r²SCAN run on YPd9Au2 (space group P4/mmm) finished: mean net atomic charge of Y from Bader analysis = 1.74 e, mean net atomic charge of Pd from Bader analysis = -0.16 e, mean net atomic charge of Au from Bader analysis = -0.16 e